Within r2SCAN ΔSCF, an O atom (of a hydroxyl; neighbours Ga at 1.86 Å (which has 5 O), In at 2.11 Å (6 O); H at 1.015 Å; 1.01 Å from the defect) at interstitial H (charge +1; as a hydroxyl; nearest metals Ga at 2.3 Å, In at 2.7 Å, In at 2.7 Å, In at 2.9 Å and In at 2.9 Å) in amorphous In-Ga-Zn oxide (In:Ga:Zn = 3:1:2) (remark: a learned potential made the glass; includes a lasting rearrangement of the glass; without the cell's charged background, about 0.2 eV higher per unit of positive charge) is found to have an O 1s core-level binding energy shift relative to the O average in the defect-free film of 0.77 eV.
Within PBEsol ΔSCF on r2SCAN+rVV10 geometries, a C atom (in C5H2F6O2; bonded to H and 2 C) of reacted hexafluoroacetylacetone (enol) (inserted into a surface Si-Si bond) on Si(100)-(2×1), with one NH2 and one H on each dimer, and every NH2 on the same side of the row (coverage 0.85 per nm²) (remark: its lab check passed, but had no case like this; other products may be lower) is found to have a C 1s binding energy (referenced to the vacuum level of the adsorbate-free surface, calibrated to one measured line) of 289.13 eV.
Within HISS, an Cl-containing As vacancy near the interface of Al2O3 on an As-terminated In0.5Ga0.5As(001) surface (depth 1.1 Å in the In0.5Ga0.5As, upper As-terminated (001) face against Al2O3, interface 1) (remark: one site in one model; not checked against measurements) is found to have a binding energy of Cl relative to a free Cl atom (positive if bound), charge state +2 before and after binding of 4.35 eV, a binding energy of Cl relative to a free Cl atom (positive if bound), charge state +1 before and after binding of 3.48 eV, a chlorine binding energy referenced to the free atom (Fermi energy at the In0.5Ga0.5As valence-band maximum, positive if favourable) of 3.68 eV, a BE w.r.t. free Cl atom (positive = bound, midgap EF in In0.5Ga0.5As) of 4.03 eV and an Eb vs. free Cl atom (EF = Ec of In0.5Ga0.5As, > 0 if bound) of 3.61 eV.
Within ωB97M-V/C-PCM//B3LYP-D4, the oxidation of the Si–Sn bond in the SiGeSn cluster model SiH2(OH)-SnH3 by HO2⁻ in water (multistep oxidation in 1 M etchant with 3 extra explicit solvent waters) (remark: this method missed its lab check) is found to have a Gibbs free energy of the intermediate (adduct) relative to the separated reactants at 25 °C of -30.2 kJ/mol and a G_rel of TS2 (Sn–O formation, Si–Sn and O–O scission, H-transfer, 25 °C, zero at isolated reactants) of -2.6 kJ/mol.
Within CCSD(T)//ωB97X-D3(BJ), the reaction MoF5(SH)(g) + e⁻ → MoF4(SH)⁺(g) + F(g) + 2e⁻ (remark: not checked against measurements; some of this molecule's thresholds have a large triples correction) is found to have a thermochemical threshold at 0 K of 12.70 eV.
The reaction CBr4(g) → CBr3* + Br* (dissociative adsorption; CBr3 goes to the Al atom and Br to the N atom) at two bonded surface atoms (bare Al and bare N) on bare (10-10) face of AlN (1.23 nm² surface cell) was studied in r2SCAN+rVV10 (remark: not checked against measurements), where its E(pre-reaction complex) − E(surface) − E(gas-phase reactant) equals -1.31 eV.
The band of the O-H stretch of weakly hydrogen-bonded OH bonded to Hf and Si (one mode per cell) at the reacting site after the step O-H* + HfCl4 → O-HfCl3* + HCl on 4H-SiC(0001):OH (1 OH per top Si) (1.0 nm² supercell) was studied in GGA-PBEsol (remark: not checked against measurements; an idealized termination; the product may have lower forms; rough, from few k-points), where its IR band intensity per simulation cell (sum over both field directions parallel to the surface) equals 450 km/mol.
Within r²SCAN, an extra Co atom in amorphous silicon oxycarbide with 9% C and no H (charge +1, mean over cells) (remark: the glass is a bond-switching model) is found to have a QTAIM charge of Co at the start of migration of 0.83 e, a N↑ − N↓ in the initial state of migration of 2 Bohr magnetons, a dNN(Co) in the initial state of migration of 2.01 Å and an initial-state strain energy of the glass matrix for migration of 0.45 eV.
Within transition-state theory on HSE06-D3(BJ)//r2SCAN+rVV10, the reaction N2H4(g) → N2H3* + H* (dissociative adsorption; N2H3 goes to the In atom and H to the N atom) at two bonded surface atoms (bare In and bare N) on clean InN(11-20) (1.40 nm² cell) (remark: r2SCAN+rVV10 missed its lab check on barriers; a higher saddle may lie on the way) is found to have a log10 of the rate constant in s⁻¹ from the adsorbed state at 400 °C of 4.8, a log10 of the rate constant in s⁻¹ from the adsorbed state at 550 °C of 6.4 and a log10 of the rate constant in s⁻¹ from the adsorbed state at 700 °C of 7.5.
Within r2SCAN on HSE06 geometries, P on Si's site next to a vacancy of Si in ZrSiO4 (I41/amd) (charge 0, spin 1/2, about Cs symmetry, nucleus: Si with 4 O at 1.62 to 1.64 Å, 3.38 Å from the atom with the most spin) (remark: the isotropic part lacks core polarization) is found to have an isotropic HFCC of ²⁹Si of 0.35 MHz and an A_dip(²⁹Si) (A∥ = A_iso + 2A_dip) of -0.37 MHz.
fluorine diffusion along the Σ5 (210)[001] symmetric tilt grain boundary in fcc iridium was studied in RPBE (remark: the same calculation in r2SCAN missed its lab check), where its segregation energy, E_seg, with respect to the most stable bulk site in Ir (negative for attraction) equals -1.34 eV.
One Kr atom in amorphous Sc2O3 (at one cell's lowest site, centred 0.8 Å from the nearest atom of the undisturbed glass, closest contact Kr to O 2.69 Å, at rest) was studied in r2SCAN+rVV10 (remark: a learned potential made the glass; bonds of the glass change), where its Kr Bader charge equals -0.01 e, its maximum displacement magnitude among the glass matrix atoms equals 1.89 Å, its glass strain energy equals 1.33 eV and its strain energy still stored in the matrix after removal of the gas species equals 0.20 eV.
Within r2SCAN+rVV10, a gain peak (mostly the antisymmetric deformation of CH3 bonded to Pt) in the infrared difference spectrum (after less before, reacting groups only, field normal to the surface, 20 cm-1 line width) of the step Pt(MeCp)Me3 → Pt(MeCp)Me2* + Me* on Ru(0001) + 1/4 ML O (hcp hollows, 2×2) (1.0 nm² supercell) (remark: such values missed their lab check in r2SCAN+rVV10; the product may have lower forms) is found to have an ω_harm of 1444 1/cm.
Within ωB97X-D3(BJ), the entrance-channel complex of the gas-phase Nb(CH3)Cl4 + Al(CH3)3 → Nb(CH3)2Cl3 + Al(CH3)2Cl exchange reaction (calculated as a singlet) is found to have a S_rel (298 K, 1 bar, separated reactants as zero) of -159.0 J/(mol K) and a net Hirshfeld charge on the first reactant moiety of 0.23 e.
One Kr atom in Nb2O5 (amorphous) (at one cell's bottleneck, in a ring of 6 Nb and 6 O atoms, centred 2.06 Å from the nearest atom of the undisturbed glass, closest contact Kr to O 2.77 Å, at the transition state) was studied in r2SCAN+rVV10 (remark: a learned potential made the glass; bonds of the glass change), where its Kr Bader charge equals 0.02 e, its maximum displacement magnitude among the glass matrix atoms equals 0.87 Å and its glass strain energy equals 0.56 eV.
Within r2SCAN molecular dynamics, the recoil ejection of Ni from the surface of bare Ni(111) (kick along the outward normal to the Ni atom, which has 9 Ni-Ni bonds to the surface and is outermost, 0.62 nm² cell at 0 K) (remark: this method missed its lab check on differences between elements' cohesive energies; from the kinematics of one elastic head-on hit from behind, so not a sputtering threshold) is found to have a minimum He ion energy needed to transfer the threshold recoil energy of 25.9 eV, a minimum Ne ion energy needed to transfer the threshold recoil energy of 8.14 eV, a minimum Ar ion energy needed to transfer the threshold recoil energy of 6.43 eV, a minimum Kr ion energy needed to transfer the threshold recoil energy of 6.40 eV, a minimum Xe ion energy needed to transfer the threshold recoil energy of 7.26 eV and a threshold electron energy for knock-on ejection of 145 keV.
PF3 adsorbed on Ru/Si-terminated CsCl-type RuSi(110) precovered with 12.3 Si per nm² (0.97 nm² cell) was studied in rev-vdW-DF2, where its net Bader charge of the adsorbate equals -1.24 e, its work function shift upon adsorption equals 0.51 eV and its highest harmonic wavenumber of the adsorbate equals 818 1/cm.
Within TASK, O-deficient site (V_O) with 2 H added, close to the monoclinic HfO2(001)/a-SiO2 interface (0.7 Å from interface 1 in m-HfO2) (remark: one site in one model; a metastable level in HSE06; the passivant doesn't stay bonded at the defect; its depth differs with its charge; the same calculation in HSE06 missed its lab check) is found to have a (+3/+2) charge transition level above the VBM of monoclinic HfO2 of 1.01 eV.
Within r2SCAN+rVV10, Ge-doped polar orthorhombic Hf0.75Zr0.25O2 (Pca2₁) with Ge on 6.25% of cation sites (fully relaxed (zero stress), one Hf23Zr7Ge2O64 SQS realization, single ferroelectric domain, Voigt axes 1 ∥ long lattice vector and 3 ∥ P counted from fluorite) (remark: not checked against measurements) is found to have an effective piezoelectric coefficient d33,f of a clamped film along c of -4.46 pm/V.
The magnesium interstitial (Mg_i) in GaSb (q = +2, defect density 1×10²⁰ cm⁻³, without phonon-carrier scattering) was studied in r2SCAN + T-matrix and Boltzmann transport (remark: this method missed its lab check on dopants that give free carriers; the defect's scattering is probably a little low), where its avg. phonon-defect relaxation rate 1/τ_def (f = 0.5 THz) equals 0.0098 ns⁻¹, its avg. phonon-defect relaxation rate 1/τ_def (f = 1 THz) equals 0.30 ns⁻¹, its avg. phonon-defect relaxation rate 1/τ_def (f = 1.5 THz) equals 10 ns⁻¹, its avg. phonon-defect relaxation rate 1/τ_def (f = 2 THz) equals 35 ns⁻¹ and its avg. phonon-defect relaxation rate 1/τ_def (f = 3 THz) equals 33 ns⁻¹.
wurtzite GaN with Li on 16.7% of the cation sites and Ta on 16.7% of the cation sites (stress-free, one quasi-random Ga32Li8Ta8N48 cell, single domain) was studied in r2SCAN+rVV10 (remark: not checked against measurements), where its piezoelectric coefficient e31 equals -0.39 C m⁻², its piezoelectric coefficient e15 equals -0.23 C m⁻² and its e31,f equals -0.90 C m⁻².
Within LAK on r2SCAN geometries, an O atom (bonded to 4 Zn; 3.91 Å from the defect) at an O vacancy with one H 3.9 Å away (charge -1; as H on metal; the missing O was bonded to 1 In and 3 Zn; the metals nearest to the vacant site are In at 1.7 Å, Zn at 1.8 Å, In at 2.4 Å, In at 2.5 Å and Zn at 3.2 Å) in a-In-Zn-O (cation ratio In:Zn = 1:2) (remark: such values missed their lab check; a learned potential made the glass; it may ionize in a larger cell; metals trap two of the electrons, and in HSE06 such forms are almost never as stable as charge +1; includes a lasting rearrangement of the glass) is found to have a ¹⁷O quadrupolar coupling constant C_Q of -2.96 MHz.
Within G0W0@r2SCAN + r2SCAN relaxation energies, silver replacing aluminum (AgAl) in luzonite-type Ga0.75Al0.25As (ordered alloy) (remark: less sure for a partly filled d or f shell; not converged with the cell's size; not checked against measurements) is found to have a (-/2-) defect level above the top of the valence band of 0.86 eV.
Within HSE06 ΔSCF on r2SCAN+rVV10 geometries, a surface O atom (bonded to H and Si, and to Ga of the adsorbate; donating an H bond to N; 0.9 Å below the adsorbate-free surface's top heavy atom) beside intact adsorbed GaMe3 on amorphous Si2N2O with surface densities of 1.7 NH2, 3.4 OH and 3.4 NH per nm² (at a coverage of 0.85/nm²) (remark: its lab check passed, but had no case like this; one small patch, and a learned potential made the glass; the surface is metastable, as it has a lower form) is found to have an O 1s binding energy (referenced to the vacuum level of the adsorbate-free surface, calibrated to one measured line) of 537.36 eV and an O 1s core-level shift with respect to the substrate line of 1.04 eV.